DFT results

Mg2Zn3O5 (R3m, #160) by vdW-DF2 => me* 0.23 m_0
cubic perovskite GeTiO3 by LDA (VWN) (remark: doubtful) => me* 0.59 m_0